Calculated properties

We ran r2SCAN+D3(BJ) on monoclinic In<sub>2</sub>Al<sub>2</sub>Te<sub>5</sub>S [No. 8] and found that its hole mass (harmonic mean over directions) is 0.520 m_e, its shear modulus (Hill average) is 13.48 GPa, its Young's modulus (Hill average) is 34.53 GPa, its energy of mixing from InAlS3 and InAlTe3 in the Cmc21 structure is 35.80 meV/atom and its Poisson's ratio (Hill average) is 0.281.
When Rb2SbSnH [P21/m] is calculated with PBEsol, the hole mass (harmonic mean over directions) is 0.335 m_e.
We ran r²SCAN on a sheet of monoclinic In<sub>6</sub>TeS<sub>2</sub>Se<sub>3</sub> [No. 8] (1-layer slab) and found that its hole mass (harmonic mean over directions) is 0.315 m_e.
We ran r²SCAN on Hf2ZrTiGe4O16 [Pmm2] and found that its hole mass (harmonic mean over directions) is 1.714 m_e and its energy of mixing from HfTiGe2O8 and HfZrGe2O8 in the Imm2 structure is 5.558 meV/atom.
We ran PBEsol on monoclinic Zn<sub>2</sub>CdHgTe<sub>2</sub>Se<sub>2</sub> [No. 5] and found that its hole mass (harmonic mean over directions) is 0.096 m_e and its energy of mixing from Zn2CdHgSe4 and Zn2CdHgTe4 in the I-42m structure is 7.740 meV/atom.
We ran GAM on Li2AgAsS4 [I-42m] and found that its hole mass (harmonic mean over directions) is 1.419 m_e.
When orthorhombic In<sub>3</sub>AlGaP<sub>5</sub> [No. 20] is calculated with PBEsol (remark: doubtful: it relaxed to a cell whose proportions differ from the given one's by over 8%), the hole mass (harmonic mean over directions) is 0.198 m_e and the energy of mixing from In3Ga2P5 and In3Al2P5 in the I-4m2 structure is 1.145 meV/atom.
We ran HSE12s on trigonal HfP<sub>2</sub>O<sub>6</sub>Cl<sub>2</sub> [No. 164] and found that its hole mass (harmonic mean over directions) is 3.008 m_e.
We ran r²SCAN on monoclinic CuIn<sub>2</sub>Se<sub>3</sub>Cl [No. 8] (remark: doubtful) and found that its hole mass (harmonic mean over directions) is 1.099 m_e.
When monoclinic RbLiCdS<sub>2</sub> [No. 12] is calculated with HLE16, the hole mass (harmonic mean over directions) is 1.357 m_e.
When a sheet of monoclinic ZrSnSSe<sub>3</sub> [No. 6] (thickness of 2 layers) is calculated with MS0, the hole mass (harmonic mean over directions) is 0.298 m_e.
We ran HSE12s on trigonal PbMn<sub>2</sub>Cl<sub>6</sub> [No. 162] and found that its hole mass (harmonic mean over directions) is 0.890 m_e and its largest spin moment on one atom is 4.672 μB.
We ran HSE06 on CsYLuBr7 [Amm2] (remark: doubtful) and found that its hole mass (harmonic mean over directions) is 0.838 m_e.
We ran mBJ on tetragonal Na<sub>5</sub>PO<sub>4</sub>Te [No. 129] (remark: doubtful) and found that its hole mass (harmonic mean over directions) is 2.788 m_e.
We ran PBEsol on monoclinic Na<sub>4</sub>Ag<sub>2</sub>I<sub>5</sub>Cl [No. 12] and found that its hole mass (harmonic mean over directions) is 0.653 m_e, its shear modulus (Hill average) is 8.40 GPa, its Young's modulus (Hill average) is 22.18 GPa, its highest zone-centre vibration of the computed cell is 176.3 cm⁻¹, its Poisson's ratio (Hill average) is 0.321 and its longitudinal speed of sound in a polycrystal is 2.637 km/s.
When KLi2AsBr6 [R-3] is calculated with r²SCAN, the hole mass (harmonic mean over directions) is 2.426 m_e.
We ran rev-vdW-DF2 on a sheet of rhombohedral PbAt<sub>2</sub> [No. 166] (thickness of 2 layers) and found that its hole mass (harmonic mean over directions) is 1.010 m_e.
We ran SCAN on tetragonal Zn<sub>2</sub>SiO<sub>4</sub> [No. 121] and found that its hole mass (harmonic mean over directions) is 1.844 m_e.
When a sheet of monoclinic CaPb<sub>2</sub>Br<sub>6</sub> [No. 12] (thickness of 2 layers) is calculated with rVV10 (remark: doubtful), the hole mass (harmonic mean over directions) is 2.994 m_e.
When rhombohedral FrRuF<sub>6</sub> [No. 166] is calculated with r2SCAN+D3(BJ) (remark: doubtful), the hole mass (harmonic mean over directions) is 8.177 m_e.
When orthorhombic Sr<sub>2</sub>Ca<sub>2</sub>S<sub>3</sub>O [No. 44] is calculated with PBEsol, the hole mass (harmonic mean over directions) is 0.775 m_e and the highest zone-centre vibration of the computed cell is 317.1 cm⁻¹.
We ran HISS on triclinic VNICl<sub>3</sub> [No. 2] (remark: doubtful) and found that its hole mass (harmonic mean over directions) is 1.577 m_e.
We ran LDA on CaZrAs2O8 [C2/m] (remark: doubtful) and found that its hole mass (harmonic mean over directions) is 2.371 m_e.
When hexagonal Na<sub>3</sub>Sr<sub>3</sub>As<sub>2</sub>Sb [No. 189] is calculated with HSE06, the hole mass (harmonic mean over directions) is 0.341 m_e.